The reaction Cl* + H* → HCl(g) (recombinative desorption; both atoms leave one Si atom) with both atoms from the first of two neighbouring top atoms that aren't dimerised (SiH-Cl and SiH-H) on otherwise H-covered Si(001)-2×1 under −3.0% in-plane strain (2.22 nm² surface cell) was studied in HSE06-D3(BJ)//r²SCAN+rVV10 (remark: r2SCAN+rVV10 missed its lab check on barriers), where its Ea equals 2.61 eV and its backward barrier from the adsorbed products equals 0.58 eV. interstitial H at the Σ5 (310)[001] symmetric tilt grain boundary in bcc Mo (one H atom per 0.31 nm² of boundary, pulled along its normal at 0 K with the lateral lattice held, 52-site bicrystal 5.2 Å across at its narrowest with boundaries 13 Å apart, strain counted from the clean bicrystal's length, tension positive) was studied in r2SCAN meta-GGA (remark: not fully relaxed), where its normal stress at 10.5% elongation equals 16.6 GPa and its normal stress at 12% elongation equals 17.7 GPa.